Computed values

ωB97X-D3(BJ) predicts that the protonolysis reaction BCl(OCH₃)₂(g) + CH₃OH(g) → B(OCH₃)₃(g) + HCl(g) has a length of the new boron–oxygen bond in the first reaction product of 1.37 angstrom, a MBO(B–O) for the new bond in the first product of 1.31, a Hirshfeld charge of B in the first product of 0.30 e, a r_H–Cl (new bond in product 2) of 1.28 angstrom and a H–Cl Mayer bond order in the second product (new bond) of 0.99.